Simulation summary

Within r2SCAN+rVV10, a C atom (in C14H18Ru; bonded to 3 H and C; one of 2 alike) of reacted Ru(EtCp)2 (rearranged) on Ru(0001) (clean surface) (coverage 0.99 per nm²) (remark: other products may be lower) is found to have a C–H bond length of 1.09 Å, a C–C bond length of 1.52 Å and a height along the surface normal, measured from the adsorbate-free slab's topmost heavy atom of 5.0 Å.
A substitutional arsenic impurity at the silicon site (As_Si) in β-Si₃N₄ (space group No. 176) (charge -3, As relaxed off the site, like an interstitial beside a vacancy, no free-carrier scattering, 1e20 defects/cm³) was studied in HSE06 (partly with r2SCAN force constants) + T-matrix and Boltzmann transport (remark: the same calculation in r2SCAN missed its lab check on dopants that give free carriers; this method makes the pure crystal's conductivity far too high), where its avg. phonon-defect scattering rate (ΔM only, f = 2 THz) equals 0.41 ns⁻¹, its avg. phonon-defect scattering rate (ΔM only, f = 3 THz) equals 3.3 ns⁻¹, its avg. phonon-defect scattering rate (ΔM only, f = 4 THz) equals 10 ns⁻¹, its avg. phonon-defect scattering rate (ΔM only, f = 6 THz) equals 94 ns⁻¹, its avg. phonon-defect scattering rate (ΔM only, f = 8 THz) equals 78 ns⁻¹ and its avg. phonon-defect scattering rate (ΔM only, f = 12 THz) equals 52 ns⁻¹.
Within RPBE//rev-vdW-DF2, Mo((CH₃)₃CN)(N(CH₃)₂)2* → Mo(N(CH₃)₂)2* + (CH₃)₃CN* at the Si-terminated Mo₅Si₃(110) surface (remark: no saddle was found on the path) is found to have a proposed-path barrier height above the adsorbed initial state of 0.53 eV.
An O atom (bonded to 2 In and 1 Ga; 3.18 Å from the defect) at interstitial H (charge -1; as H on metal; nearest metals In at 1.8 Å, In at 3.1 Å, In at 3.4 Å, In at 3.5 Å and In at 3.5 Å) in amorphous In-Ga-Zn oxide (In:Ga:Zn = 4:1:1) was studied in r²SCAN (remark: not checked against measurements; a learned potential made the glass; usually not the lowest form at this charge; without the cell's charged background, about 0.2 eV higher per unit of positive charge; with the core hole its sign may differ), where its O 1s binding energy shift in the initial-state approximation, relative to the O mean in the pristine film equals -0.21 eV and its initial-state O 1s core-level shift (CLS) from the same atom's binding energy in the pristine structure equals -0.18 eV.
SiH₃SiHSiH₃ on CH₃-covered C54 TiSi₂(111) (Si-terminated, initially 10.3 CH₃/nm²) (1.36 nm² cell) was studied in rev-vdW-DF2 (remark: the surface itself rearranges; the layer has a lower arrangement that the search missed; may include a further rebuilding of the surface), where its max. Si-H bond length (adsorbate) equals 1.52 Å and its internal Si-Si bond length of the adsorbate equals 2.35 Å.
Within r2SCAN+rVV10//rev-vdW-DF2, IrF₆(ad) → IrF₅(ad) + F(ad) on Al/Ir-terminated IrAl(110) precovered with CH₃CH(CH₂)CH₃ at 2.9 × 10¹⁴ cm⁻² (1.02 nm² cell) (remark: the same calculation in rev-vdW-DF2 missed its lab check on clean surfaces' barriers; any barrier to entering the layer is left out) is found to have a TS energy vs. gas-phase reactant of -5.62 eV.
the gas-phase protolysis TiCpCl3 + HCOOH → Ti(HCOO)Cl3 + CpH was studied in r2SCAN-D4//ωB97X-D3(BJ) (remark: the same calculation in ωB97M-V missed its lab check on activation energies), where its enthalpic barrier at 298 K from infinitely separated reactants along the singlet reaction path equals 91.7 kJ mol⁻¹.
Within RPBE on r2SCAN geometries, vacancy-mediated migration of silver in Mo₃Si (space group No. 223) (on Mo's site, paired with a vacancy of Mo, rich limits set by the pure elements or spontaneous vacancies, ignoring other compounds) (remark: the same calculation in r2SCAN missed its lab check; an upper bound; diffusion in real samples may be far faster) is found to have a Q with thermal equilibrium vacancies (Mo-rich limit) of 3.73 eV and a Q with thermal equilibrium vacancies (Si-rich limit) of 3.32 eV.
An ordered monolayer of the sulfonic acid C6H6O3S (R-SO3H → RSO3* + H*, R = phenyl, H* on a surface anion) on bare tetragonal SrTiO3(001), TiO2-ended (3.3 molecules per nm², 1 per cell) was studied in optB88-vdW on rev-vdW-DF2 geometries (remark: this kind of calculation missed its lab check; such changes were mostly too negative), where its work function shift relative to the uncoated surface, from the vacuum potential step in the absence of band bending equals -1.07 eV.
Within ωB97M-V/SMD//B3LYP-D4, the second intermediate in the aqueous cleavage of the Ge-Ge bond of Ge(GeH3)(OH)2-GeH3 (a cluster model of germanium) by OH⁻ (4 further explicit waters, etchant at 1 mol/L, associative path; at this point: with the bond broken and a new group on the center) is found to have an IAO charge on the central Ge atom of 1.34 e and an IAO charge q(Ge) of the leaving atom of -0.38 e.
Within HISS, an N dangling bond plus added H (two Si back-bonds) near the Si₃N₄/GaN polar-face interfaces (3.3 Å into the amorphous Si3N4 from interface 1, the Ga face, (0001), of GaN against Si3N4) (remark: one site in one model; a lower structure may be missing; a form with H as a separate proton is probably lower; not checked against measurements) is found to have a binding energy of H relative to a free H atom (positive if bound), charge state 0 before and after binding of 4.86 eV and a H BE w.r.t. isolated atom (Fermi level at GaN VB maximum, positive = bound) of 4.54 eV.
Within HSE, Be on C's site next to Mg on C's site in C (space group Fd-3m) (charge 0, spin 1, about C3v symmetry, nucleus: Mg with 1 Be at 1.90 Å and 6 C at 2.00 to 2.18 Å, part of the defect, 2.0 Å from the atom with the most spin) (remark: the isotropic part lacks core polarization) is found to have a ²⁵Mg HFC principal component Aii (smallest in magnitude) of 11.1 MHz, a ²⁵Mg principal hyperfine coupling constant of intermediate magnitude of 11.1 MHz and a largest-magnitude principal value of the ²⁵Mg hyperfine tensor of 15.9 MHz.
a free-standing (101) film of 8 cation layers cut from polar orthorhombic (Pca21) ZrO2 (polar axis c, 1×2 cell, with 3 × (F⁻ added on the positive face and O replaced by F on the negative face) per 74 Å² cell) was studied in r2SCAN+rVV10 (remark: not checked against measurements), where its vacuum level difference between the polar faces (positive minus negative) equals 0.14 eV.
Within GGA-PBEsol, the fluorine–oxygen complex (F_S–O_S) in 2H-MoS₂ (space group No. 194) (2H polytype, at the measured lattice, charge +1, C3v symmetry) is found to have a ⟨d(O–Mo)⟩ over 3 Mo neighbors of the defect O of 2.032 Å and a ⟨d(F–Mo)⟩ over 3 Mo neighbors of the defect F of 2.213 Å.
initially bare rutile TiO2(110), after adsorbing 5.2 HBr per nm² (1.15 nm² cell) was studied in r2SCAN+rVV10 (remark: a rebuilt layer, which a real surface needn't reach; from a provisional projection; sensitive to the slab's thickness), where its post-modification mean ICOHP of surviving back bonds to Ti at surface O bonded to 1 added H equals -3.99 eV.
the reaction Ti(CH3)Cp2* → TiCp2* + CH3* on N/Ti-terminated TiN(100) was studied in harmonic transition-state theory on RPBE//rev-vdW-DF2 (remark: the barrier may be far too high, as the path may not begin at the reactant's lowest pose), where its log10(k1/s⁻¹), forward step, T = 200 °C equals 0.6, its log10(k1/s⁻¹), forward step, T = 300 °C equals 2.7, its log10(k1/s⁻¹), forward step, T = 400 °C equals 4.2 and its log10 of the site-normalized backward rate constant in s⁻¹ at unit coverages, 300 °C equals 4.7.